With DFT-PBEsol, we obtain for a Mo2Ta(100) slab [#69] (7.9 Å film) a near-Fermi-level density of states (DOS, window half-width ≈ 0.2 eV) of 1.125 states/eV per atom.
With DFT-PBEsol, we obtain for a delta-dinickel silicide(001) slab (14.0 Å film) a near-Fermi-level density of states (DOS, window half-width ≈ 0.2 eV) of 0.464 states/eV per atom.
Calculations on a Zr2N(100) slab [#136] (13.4 Å film) with DFT-PBEsol yield a near-Fermi-level density of states (DOS, window half-width ≈ 0.2 eV) of 0.812 states/eV per atom.
Calculations on a FeCrAs2(010) slab [#26] (12.1 Å film) with DFT-PBEsol yield a near-Fermi-level density of states (DOS, window half-width ≈ 0.2 eV) of 0.778 states/eV per atom, a spin polarization P close to the Fermi level of -24.86 % and a maximum atom-resolved spin moment of 2.061 μ_B.
With optB88-vdW, we obtain for a LaSr(11-20) slab [#187] (11.6 Å film) a near-Fermi-level density of states (DOS, window half-width ≈ 0.2 eV) of 1.781 states/eV per atom.
Calculations on copper germanium telluride [#44] with rev-vdW-DF2 yield a near-Fermi-level density of states (DOS, window half-width ≈ 0.2 eV) of 0.177 states/eV per atom.
With DFT-PBEsol, we obtain for a NbTiO4(100) slab [#119] (5.9 Å film) a near-Fermi-level density of states (DOS, window half-width ≈ 0.2 eV) of 0.346 states/eV per atom, a spin polarization P close to the Fermi level of 13.56 % and a maximum atom-resolved spin moment of 0.065 μ_B.
Calculations on a cobalt tetraboride(010) slab [#58] (10.6 Å film) with DFT-PBEsol yield a near-Fermi-level density of states (DOS, window half-width ≈ 0.2 eV) of 0.390 states/eV per atom.